When diamond (Fd-3m) with Sn on 0.781% of the C sites (1.4×10²¹ cm⁻³) (periodic array of neutral dopants, at the undoped r2SCAN lattice, no spin-orbit coupling) is calculated with r2SCAN (remark: not checked against measurements), the band velocity relative to the undoped band's (corrected for the array's band folding, conduction band, at the level that one electron per dopant would reach) is 0.99, the spectral weight kept by the unfolded band (conduction band, at the level that one electron per dopant would reach) is 84 %, the share of the band on Sn (conduction band, at the level that one electron per dopant would reach) is 1.2 % and the share of the band on the replaced atom before doping (conduction band, at the level that one electron per dopant would reach) is 0.8 %. We ran DD-r2SCAN on a substitutional arsenic atom adjacent to a substitutional gallium atom in alpha-Ge (most favourable atomic arrangement for each defect charge) and found that its lowest principal value of the elastic dipole (positive if it expands the crystal) (charge 0) is 0.4 eV, its middle principal value of the elastic dipole (positive if it expands the crystal) (charge 0) is 0.7 eV and its highest principal value of the elastic dipole (positive if it expands the crystal) (charge 0) is 0.7 eV. When the reaction Al(CH3)3* → Al(CH3)2* + CH3* on Al-terminated RuAl(100) precovered with 1.9 dmbd per nm² (1.61 nm² cell, dmbd: 2,3-dimethylbutadiene) is calculated with optB88-vdW//rev-vdW-DF2 (remark: this method puts whole depositions too far uphill; the program warned about an electronic state), the reaction energy (each species adsorbed separately) is -0.09 eV. We ran binary-encounter-Bethe (BEB) theory on G0W0 levels//ωB97X-D3(BJ) on gaseous TiCp2Cl2 (name: dichlorobis(cyclopentadienyl)titanium) (remark: not checked against measurements) and found that its total electron-impact ionization cross section at 70 eV is 35.1 Å², its total electron-impact ionization cross section at 100 eV is 33.8 Å², its total electron-impact ionization cross section at 200 eV is 26.5 Å², its total electron-impact ionization cross section at 500 eV is 15.4 Å² and its total electron-impact ionization cross section at 1000 eV is 9.29 Å².